Computed values

crystal & case & theory & remark & ¹⁷O quadrupolar coupling constant C_Q [MHz] \\
\hline
a-InGaZnO$_{4}$ at a low density of 5.24 g/cm³ & O atom (bonded to 1 Ga and 2 Zn; to 1 Ga and 3 Zn without the defect; 3.20 Å from the defect) at an O vacancy (charge +2; the missing O was bonded to 2 Ga and 1 Zn; nearest metals Ga at 2.2 Å, Zn at 2.3 Å, Ga at 2.6 Å, Zn at 3.0 Å and Ga at 3.3 Å) & HSE06 on r2SCAN geometries & such values missed their lab check; a learned potential made the glass; the structure isn't a minimum in HSE06; includes a lasting rearrangement of the glass & 4.42 \\